Computed values

When Rh3Pd2Pt3 in C2/m, #12 is calculated with r2SCAN meta-GGA, the rhodium 4d occupation number per atom is 8.2, the occupied Rh 4d band center relative to the Fermi level is -2.69 eV, the palladium 4d occupation number per atom is 9.2, the occupied Pd 4d band center relative to the Fermi level is -3.07 eV, the platinum 5d occupation number per atom is 8.9 and the occupied Pt 5d band center relative to the Fermi level is -3.55 eV. We ran r2SCAN meta-GGA on MoRhPt6 in C2/m, #12 and found that its Fermi-level density of states is 0.78 per eV per atom.